Simulation summary

formula; space group; functional; result
LuBiO3; R-3; r²SCAN; bulk modulus K 95 GPa
monoclinic Cu4Zn; C2/m; r²SCAN; "ε2^inter(0.5 eV) 29; ε2^inter(0.75 eV) 8.1; ε2^inter(1 eV) 3.7; ε2^inter(1.25 eV) 2.2; ε2^inter(1.5 eV) 1.5; ε2^inter(2 eV) 3.0"
monoclinic Mg2Cu3Au4; C2/m; r²SCAN; "mean net atomic charge of Mg from Bader analysis 1.63 e; mean net atomic charge of Cu from Bader analysis 0.05 e; mean net atomic charge of Au from Bader analysis -0.85 e"
orthorhombic dicobalt nitride; Cmmm; r²SCAN; E_f 0.20 eV per atom